Simulation summary

* anatase TiO2 (space group I41/amd), +1% uniaxial strain along [110], other dimensions held: DFT (PBE) mean NN distance 1.957 Å, shortest O–neighbor distance in the first coordination shell 1.957 Å, maximum first-shell bond length around oxygen 2.005 Å
* ordered Ge0.125Si0.875 (space group Cm): DFT (PBEsol) density ρ 2.745 g/cc, mean NN distance 2.356 Å, a-axis length 12.81 Å, unit cell dimension b 3.862 Å, cell length c 6.687 Å, lattice parameter β (conventional cell) 100.0 deg
* ordered Mo0.5W0.5 (space group Cmmm): WC DOS within ~0.2 eV of EF 0.543 states/eV per atom, average Fermi velocity 7.583 10⁵ m/s
* AgLiCl2 (space group R-3m): DFT (LDA) mh* (harmonic average over directions) 0.876 m₀, VRH shear modulus G 14.33 GPa, modulus of elasticity (Hill average) 39.13 GPa, elastic constant C11 65.07 GPa, elastic constant C12 31.71 GPa
* ReMoS4 (space group P-6m2): rev-vdW-DF2 a-axis length 3.175 Å, cell length c 12.15 Å, density ρ 6.428 g/cc, mean NN distance 2.408 Å, shortest Mo–neighbor distance in the first coordination shell 2.413 Å, maximum first-shell bond length around molybdenum 2.413 Å
* AlInNSb (space group P3m1): DFT (PBEsol) lowest zone-center optical phonon frequency (negative if imaginary) 60.54 cm⁻¹
* Sn4PbS5 (space group I4/mmm): DFT (PBE) (remark: without LO-TO splitting) maximum zone-center phonon frequency (no LO-TO splitting) 212 cm⁻¹
* Al5Co (space group P2/m), under biaxial strain of +2% in the (001) plane, other dimensions fixed: DFT (PBE) theoretical bandgap 0.0 eV
* ZrO2 (space group P4_2/nmc), under an applied pressure of 1.5 GPa: hybrid DFT (HSE06) theoretical minimum direct energy gap 5.817 eV; vs expt.: ZrO2 (tetragonal, P42/nmc): smallest direct gap = 5.87 eV (film, nanostructure, 5 nm layers in Al2O3 nanolaminate, Al2O3 absorption subtracted, optical transmission and reflection)
* HfSSe (space group C2/m): PBE+D3(BJ) a-axis length 13.44 Å, unit cell dimension b 3.656 Å, cell length c 6.321 Å, density ρ 6.959 g/cc, mean NN distance 2.579 Å, lattice parameter β (conventional cell) 117.1 deg
* LiRbS (space group P6_3/mmc): r2SCANh theoretical minimum direct energy gap 3.659 eV
* Hg3MnOF6 (space group P6_3mc): PBE+U a-axis length 7.862 Å, cell length c 6.025 Å